DD-RSH-CAM run on CaCl2 (P-3m1) finished: calculated DD-RSH-CAM direct–fundamental gap difference E_g,dir − E_g = 0.00 eV
DD-RSH-CAM with spin-orbit coupling run on Na5LiSb2 (Pmmn) finished: calculated DD-RSH-CAM direct–fundamental gap difference E_g,dir − E_g = 0.00 eV